La2V3Ge4 (space group P21/c) / DFT-r2SCAN / mean Bader charge (La) 1.33 e / mean Bader charge (V) 0.85 e / mean Bader charge (Ge) -1.31 e